* orthorhombic Rb2Pt3S4 (Fmmm, No. 69): r2SCAN+rVV10 average atomic basin volume of rubidium from Bader analysis 27.3 Å^3, average atomic basin volume of platinum from Bader analysis 21.3 Å^3, average atomic basin volume of sulfur from Bader analysis 25.3 Å^3